Al12Nb3Ta (P2/m) by optB86b-vdW => near-Fermi-level density of states (DOS, window half-width ≈ 0.4 eV) 0.174 states/eV per atom
In2AuNa3 (Fd-3m), neutral Au_Na center, 24-atom cell by LDA => near-Fermi-level density of states (DOS, window half-width ≈ 0.4 eV) 0.330 states/eV per atom
WMoCuAl9 (P312), Sn substituting for Al (site 4 of 4), 1 in 27 by optB88-vdW => near-Fermi-level density of states (DOS, window half-width ≈ 0.4 eV) 0.457 states/eV per atom
Zn3Al (I4/mmm), neutral Al vacancy, 32-atom cell by BEEF-vdW => near-Fermi-level density of states (DOS, window half-width ≈ 0.4 eV) 0.331 states/eV per atom
GaPtZr (P-62m) by r²SCAN => near-Fermi-level density of states (DOS, window half-width ≈ 0.4 eV) 0.319 states/eV per atom
TiPt3Ag2 (P2/m) by rev-vdW-DF2 => near-Fermi-level density of states (DOS, window half-width ≈ 0.4 eV) 0.455 states/eV per atom
TiRh4Zn2Ge (P4/mmm), neutral Zn vacancy (site 1 of 2), 32-atom cell by r2SCAN+D3(BJ) => near-Fermi-level density of states (DOS, window half-width ≈ 0.4 eV) 0.232 states/eV per atom
Os2U (P63/mmc) by optPBE-vdW => near-Fermi-level density of states (DOS, window half-width ≈ 0.4 eV) 1.817 states/eV per atom
GaIrSc (Pnma) by HISS => near-Fermi-level density of states (DOS, window half-width ≈ 0.4 eV) 0.387 states/eV per atom
Mg2Rh3In (P4/mmm), Sn substituting for In, 1 in 4 by LDA+SOC => near-Fermi-level density of states (DOS, window half-width ≈ 0.4 eV) 0.490 states/eV per atom
Zn5Ag7Ba (Cm), In_Ag center (next to 6 Ag, 2 Ba and 4 Zn), 1 in 14 by r²SCAN => near-Fermi-level density of states (DOS, window half-width ≈ 0.4 eV) 0.336 states/eV per atom
RuTiK2O6 (Fm-3m), neutral Ru_Ti center, 40-atom cell by SCAN+rVV10 => near-Fermi-level density of states (DOS, window half-width ≈ 0.4 eV) 0.484 states/eV per atom
C14 Laves phase Na2Ba (P63/mmc), neutral N interstitial, 36-atom cell by r²SCAN => near-Fermi-level density of states (DOS, window half-width ≈ 0.4 eV) 0.761 states/eV per atom
r-Al2Ti, Bi_Ti center, 1 in 8 by HSEsol => near-Fermi-level density of states (DOS, window half-width ≈ 0.4 eV) 0.383 states/eV per atom
PtMn2Ti (P4/mmm), Mo_Ti center, 1 in 8 by r2SCAN+rVV10 => near-Fermi-level density of states (DOS, window half-width ≈ 0.4 eV) 0.909 states/eV per atom, spin polarization ratio near the Fermi energy 3.82 %, M_tot per cell 2.013 μB, maximum local spin moment 3.737 μB
NbNaRb2OF5 (I4mm), S_F center (4-fold site), 1 in 20 by r²SCAN (remark: doubtful: the average over energy may be far from the value at the Fermi level itself, and can even change the other way) => near-Fermi-level density of states (DOS, window half-width ≈ 0.4 eV) 0.275 states/eV per atom
Hf3Se4Te2 (P3m1), neutral V_Te center (site 2 of 2), 36-atom cell by r²SCAN => near-Fermi-level density of states (DOS, window half-width ≈ 0.4 eV) 0.249 states/eV per atom
Al8Mn4Sc (I4/mmm), neutral V_Al center (14-fold site), 26-atom cell by HSE06 => near-Fermi-level density of states (DOS, window half-width ≈ 0.4 eV) 0.377 states/eV per atom, spin polarization ratio near the Fermi energy -36.79 %, M_tot per cell 22.95 μB, maximum local spin moment 3.302 μB
Co4RhNb (F-43m) by vdW-DF2 => near-Fermi-level density of states (DOS, window half-width ≈ 0.4 eV) 1.444 states/eV per atom, spin polarization ratio near the Fermi energy -50.52 %, maximum local spin moment 1.297 μB
Nb2WS5Se (Cm), neutral W vacancy, 36-atom cell by HSE06+D3(BJ) => near-Fermi-level density of states (DOS, window half-width ≈ 0.4 eV) 0.397 states/eV per atom
Ti5In2 (C2/m), neutral H interstitial, 28-atom cell by WC => near-Fermi-level density of states (DOS, window half-width ≈ 0.4 eV) 1.108 states/eV per atom
Sn3Ru4Sc (I4/mmm), Al_Sn center (site 2 of 2), 1 in 12 by MVS => near-Fermi-level density of states (DOS, window half-width ≈ 0.4 eV) 0.360 states/eV per atom
TiAl3-type Pd3Ta, Ir_Ta center, 1 in 9 by HISS => near-Fermi-level density of states (DOS, window half-width ≈ 0.4 eV) 0.294 states/eV per atom
Ti3Zr3Ge2Si (P-62m) by LAK => near-Fermi-level density of states (DOS, window half-width ≈ 0.4 eV) 0.591 states/eV per atom